Calculated properties

## o-HfO₂ in #29, La(Hf)–Y(Hf)
PBE0 results
remark: the host may rearrange around La_Hf–Y_Hf(+2); the host may rearrange around La_Hf(+1); the host may rearrange around Y_Hf(+1)
binding energy (positive if they attract) (La_Hf(+1) + Y_Hf(+1) → La_Hf–Y_Hf(+2)): 0.69 eV

## w-AlN, S(N)–Vac(N)
HSE results
binding energy (positive if they attract) (S_N(+1) + v_N(+2) → S_N–v_N(+3)): -0.85 eV
binding energy (positive if they attract) (S_N(+1) + v_N(+1) → S_N–v_N(+2)): -0.35 eV
binding energy (positive if they attract) (S_N(+1) + v_N(0) → S_N–v_N(+1)): 0.49 eV
binding energy (positive if they attract) (S_N(+1) + v_N(-1) → S_N–v_N(0)): 1.22 eV
binding energy (positive if they attract) (S_N(0) + v_N(-1) → S_N–v_N(-1)): 1.67 eV
binding energy (positive if they attract) (S_N(0) + v_N(-2) → S_N–v_N(-2)): 1.69 eV